crystal; symmetry; functional; result
CoZrAs₂; P4/nmm; r²SCAN; resistivity–mean free path product along the worst axis 52.9 ×10⁻¹⁶ Ω m²
Hf₂SrF₁₁; Ibam; r²SCAN; "resistivity–mean free path product along the worst axis 151 ×10⁻¹⁶ Ω m²; transport spin polarisation -100 %"
Co₂VMg; P4/mmm; r²SCAN; resistivity–mean free path product along the worst axis 69.1 ×10⁻¹⁶ Ω m²
Pt₅Sc; P6̄2m; r²SCAN; resistivity–mean free path product along the worst axis 10.9 ×10⁻¹⁶ Ω m²
YGeSe; I4/mmm; r²SCAN; resistivity–mean free path product along the worst axis 259 ×10⁻¹⁶ Ω m²
Al₃WZr₂; R3̄m; r²SCAN; resistivity–mean free path product along the worst axis 21.3 ×10⁻¹⁶ Ω m²
Sr2NiCu3Sb4; P-4m2; r²SCAN; resistivity–mean free path product along the worst axis 34.9 ×10⁻¹⁶ Ω m²
CoLuGe₂; Cmcm; r²SCAN; resistivity–mean free path product along the worst axis 39.9 ×10⁻¹⁶ Ω m²
Ir₃MnTi₄; I4/mmm; r²SCAN; resistivity–mean free path product along the worst axis 15.5 ×10⁻¹⁶ Ω m²
AgSr₂; C2/m; r²SCAN; resistivity–mean free path product along the worst axis 28.3 ×10⁻¹⁶ Ω m²
GaAuAgMn; P4̄m2; r²SCAN; resistivity–mean free path product along the worst axis 55.1 ×10⁻¹⁶ Ω m²
Sc₆Si₂SbSe₃; C2/m; r²SCAN; resistivity–mean free path product along the worst axis 40.1 ×10⁻¹⁶ Ω m²